Simulation summary

a N adatom on Pt(111) was studied in r²SCAN+rVV10 (remark: the program warned about an electronic state), where its distance to the nearest Pt atom (at the easiest hop's saddle) equals 1.86 Å, its height above the clean surface's outermost atom (at the easiest hop's saddle) equals 1.26 Å, its Bader charge (at the easiest hop's saddle) equals -0.56 e and its magnitude of its Hirshfeld spin moment (at the easiest hop's saddle) equals 0.00 μB.